First-principles data

r2SCAN+rVV10 predicts that rock salt Ga0.75Sc0.25N with compensating vacancies on 2.08% of the cation sites and compensating vacancies on 2.08% of the N sites (stress-free, one quasi-random Ga35Sc12N47 cell) has a volume per cation site of 19.84 Å³.